Computed values

Q: What does r2SCAN meta-GGA give for an O interstitial in Ta4N5 [I4/m, no. 87] (most favorable position, O surrounded by 3 Ta and 4 N atoms)?
A: The shortest O-Ta distance is 2.02 Å, the shortest O-N distance is 2.15 Å and the distance of O from the nearest ideal N site is 1.70 Å.